Cs<sub>2</sub>LiDyBr<sub>6</sub> (P4/mmm) by hybrid DFT (HSE06) (remark: doubtful: the run may have ended in a false, metastable or unconverged electronic or spin state) => calculated band gap E<sub>g</sub> 0.00 eV
Nb2W4Mo3 (P-3m1), (0001) surface, 8.2 Å film by hybrid DFT (HSE06) => calculated band gap E<sub>g</sub> 0.00 eV
Si<sub>3</sub>Ge (Fmm2) by DFT (r2SCAN) => calculated band gap E<sub>g</sub> 0.33 eV
FePt<sub>2</sub>Zn(110) (P4/mmm), film 7.8 angstroms in thickness by hybrid DFT (HSE06) => calculated band gap E<sub>g</sub> 0.00 eV
CrPdP (P-62m), (10-10) surface, 16.4 Å film by HISS => calculated band gap E<sub>g</sub> 0.00 eV
K2NbCl2Br4 (C2/m), (001) surface, 5.9 Å film by DFT-LDA => calculated band gap E<sub>g</sub> 0.00 eV
Sr<sub>2</sub>OTe (Cmcm) by hybrid DFT (HSE06) => calculated band gap E<sub>g</sub> 2.29 eV
SnPb<sub>6</sub>GeSe<sub>8</sub> (Cm) by PBE0-1/3 => calculated band gap E<sub>g</sub> 1.37 eV
Fe2Ir4Pt3 (C2/m) by DFT (r2SCAN) (remark: not the ground state) => calculated band gap E<sub>g</sub> 0.00 eV
Li<sub>8</sub>TeSe<sub>3</sub>O<sub>16</sub> (P2) by hybrid DFT (HSE06) => calculated band gap E<sub>g</sub> 3.91 eV
Ti<sub>4</sub>In<sub>3</sub>(10-11) (P6<sub>3</sub>/m), film 7.8 angstroms in thickness by DFT-LDA => calculated band gap E<sub>g</sub> 0.00 eV
BeGeP4SnZn (No. 82) by DFT (PBEsol) => calculated band gap E<sub>g</sub> 0.86 eV
IrB (Pnma), (010) surface, 5.7 Å film by HSEsol => calculated band gap E<sub>g</sub> 0.00 eV
Ta<sub>4</sub>Nb<sub>3</sub>(0001) (R-3m), film 6.6 angstroms in thickness by hybrid DFT (HSE06) => calculated band gap E<sub>g</sub> 0.00 eV
Fe<sub>3</sub>Co<sub>2</sub>Ni(110) (P4mm), film 3.5 angstroms in thickness by DFT (PBEsol) => calculated band gap E<sub>g</sub> 0.00 eV
TaVSi (Pnma), (001) surface, 3.9 Å film by HSE12s => calculated band gap E<sub>g</sub> 0.00 eV